DFT results

| compound | system | functional | remark | defect-induced change in the 1s binding energy of one oxygen atom 3.1 Å from the center of the defect (initial-state model, relative to the perfect crystal) [eV] | initial-state ΔEB(O 1s), defective minus perfect crystal, for a single atom 3.3 Å from the defect centre (lower signed value of 2 site types there) [eV] | O 1s BE(defective) − BE(pristine), initial state only, single atom, higher-valued of 2 kinds of site at 3.3 Å from the defect centre [eV] | defect-induced change in the 1s binding energy of one oxygen atom 3.8 Å from the center of the defect (initial-state model, relative to the perfect crystal) [eV] | defect-induced change in the 1s binding energy of one oxygen atom 4.0 Å from the center of the defect (initial-state model, relative to the perfect crystal) [eV] |
|---|---|---|---|---|---|---|---|---|
| m-HfO2 | tin–titanium defect pair (Sn_Hf–Ti_Hf), charge state 0 | r2SCAN | such values missed their lab check | 0.19 | 0.02 | 0.24 | -0.03 | -0.26 |